First-principles data

With PET-OMAD, anharmonic (SCPH), static frequency at 300 K, on a structure that the potential relaxed and DFT didn't, we obtain for Mo2NH [R-3m] (temperature: 300) a static ω(Γ) of the lowest optical branch at room temperature (SCPH, MLIP) of 213 cm^-1.